Q: What does PBE0-D3(BJ)/SMD//B3LYP-D4 with no outer waters give for the aqueous conversion of [Ru(C2H7O7P2)(H2O)5]²⁺ (octahedral, doublet, ligand bound by 1 phosphoryl O, protonated at alcohol O and phosphoryl O ×3) to [Ru(C2H7O7P2)(H2O)4]²⁺ (octahedral, doublet, ligand bound by 2 phosphoryl O, protonated at alcohol O and phosphoryl O ×3) (balanced by liquid water; ligand, in any protonation state: 1-hydroxyethane-1,1-diphosphonate) (remark: not checked against measurements)?
A: The ΔG°(25 °C) is -2.3 kJ/mol.

Task: estimate the r2SCAN-D4/SMD//B3LYP-D4 with no outer waters result for the aqueous conversion of [Mn(C2H6O7P2)(H2O)4] (octahedral, sextet, ligand bound by 2 phosphoryl O, protonated at alcohol O and phosphoryl O ×2) to [Mn(C2H6O7P2)(H2O)5] (octahedral, sextet, ligand bound by 1 phosphoryl O, protonated at alcohol O and phosphoryl O ×2) (balanced by liquid water; ligand, in any protonation state: 1-hydroxyethane-1,1-diphosphonate) (remark: not checked against measurements).
Answer: ΔG°(25 °C) 17.6 kJ/mol

Q: What does PBE0-D3(BJ)/SMD//B3LYP-D4 with no outer waters give for the aqueous conversion of [Fe(H3SiO4)2(H2O)4]⁺ (octahedral, sextet, ligand bound by 2 O, protonated at O ×6) to [Fe(H3SiO4)2(H2O)3]⁺ (trigonal bipyramidal, sextet, ligand bound by 2 O, protonated at O ×6) (balanced by liquid water; ligand, in any protonation state: silicate) (remark: not checked against measurements)?
A: The ΔG°(25 °C) is 0.2 kJ/mol.

Task: estimate the ωB97M-V/SMD//B3LYP-D4 with no outer waters result for the aqueous conversion of [TiF3(H2O)3] (octahedral, doublet) to [TiF3(H2O)2] (trigonal bipyramidal, doublet) (balanced by liquid water) (remark: not checked against measurements).
Answer: ΔG°(25 °C) 18.1 kJ/mol

Q: What does PBE0-D3(BJ)/SMD//B3LYP-D4 with no outer waters give for the aqueous conversion of [Al(C3H7NO2)(OH)(H2O)4]²⁺ (octahedral, singlet, ligand bound by 1 carboxyl O, protonated at amine N) to [Al(C3H6NO2)(H2O)4]²⁺ (octahedral, singlet, ligand bound by 1 amine N and 1 carboxyl O) (balanced by liquid water; ligand, in any protonation state: L-alaninate) (remark: not checked against measurements)?
A: The ΔG°(25 °C) is -3.8 kJ/mol.

Q: What does ωB97M-V/SMD//B3LYP-D4 with no outer waters give for the aqueous conversion of [Bi(NH3)6(H2O)]³⁺ (capped octahedral, singlet) to [Bi(NH3)6]³⁺ (octahedral, singlet) (balanced with H2O(l)) (remark: not checked against measurements)?
A: The ΔG°(25 °C) is -1.2 kJ/mol.

Q: What does r2SCAN-D4/SMD//B3LYP-D4 with no outer waters give for the aqueous conversion of [Ti(C7H5O2)(OH)3(H2O)2] (distorted octahedral, singlet, ligand bound by 1 carboxyl O) to [Ti(C7H5O2)(OH)3] (trigonal bipyramidal, singlet, ligand bound by 2 carboxyl O) (balanced by liquid water; ligand, in any protonation state: benzoate) (remark: not checked against measurements)?
A: The ΔG°(25 °C) is 2.7 kJ/mol.

Q: What does ωB97M-V/SMD//B3LYP-D4 with no outer waters give for the aqueous conversion of [VOCl2(H2O)3] (distorted octahedral, doublet) to [VOCl2(H2O)2] (square pyramidal, doublet) (balanced with H2O(l)) (remark: not checked against measurements)?
A: The ΔG°(25 °C) is 2.2 kJ/mol.

Q: What does r2SCAN-D4/SMD//B3LYP-D4 with no outer waters give for the aqueous conversion of [Co(C2H4NO2)(H2O)4]⁺ (octahedral, quartet, ligand bound by 1 amine N and 1 carboxyl O) to [Co(C2H4NO2)(H2O)5]⁺ (octahedral, quartet, ligand bound by 1 carboxyl O) (balanced by liquid water; ligand, in any protonation state: glycinate) (remark: not checked against measurements)?
A: The ΔG°(25 °C) is 34.5 kJ/mol.

Q: What does r2SCAN-D4/SMD//B3LYP-D4 with no outer waters give for the aqueous conversion of [Zr(O2)(OH)3(H2O)]⁻ (roughly trigonal prismatic, singlet, ligand bound by 2 O) to [Zr(HO2)(OH)4]⁻ (trigonal prismatic, singlet, ligand bound by 1 O and 1 OH, protonated at coordinated O) (balanced by liquid water; ligand, in any protonation state: peroxide) (remark: not checked against measurements)?
A: The ΔG°(25 °C) is 15.4 kJ/mol.

Q: What does r2SCAN-D4/SMD//B3LYP-D4 with no outer waters give for the aqueous conversion of [Ca(HO2)(OH)(H2O)5] (distorted pentagonal bipyramidal, singlet, ligand bound by 1 OH, protonated at coordinated O) to [Ca(HO2)(OH)(H2O)4] (pentagonal bipyramidal, singlet, ligand bound by 1 O and 1 OH, protonated at coordinated O) (balanced by liquid water; ligand, in any protonation state: peroxide) (remark: not checked against measurements)?
A: The ΔG°(25 °C) is 1.0 kJ/mol.

Task: estimate the r2SCAN-D4/SMD//B3LYP-D4 with no outer waters result for the aqueous conversion of [Fe(CH2O2)(OH)(H2O)4]²⁺ (octahedral, sextet, ligand bound by 1 carboxyl O, protonated at carboxyl O) to [Fe(CHO2)(H2O)5]²⁺ (octahedral, sextet, ligand bound by 1 carboxyl O) (balanced by liquid water; ligand, in any protonation state: formate) (remark: not checked against measurements).
Answer: ΔG°(25 °C) -2.2 kJ/mol